DFT results

DSH run on CsSbF4 (cesium tetrafluoroantimonate(III)) (C2, no. 5) finished: computed energy band gap = 8.02 eV
optB88-vdW run on Nb3Cr (C2/m, no. 12) finished: DOS near E_F (about ±0.2 eV) = 0.983 states/eV per atom, mean carrier speed at the Fermi energy = 4.300 10⁵ m/s